With DFT (r2SCAN), we obtain for Ni2TaB2 [I4/mmm] a V/N of 10 Å³/atom. Calculations on MoTi3CN3 [R3m] with DFT (r2SCAN) yield a V/N of 10 Å³/atom.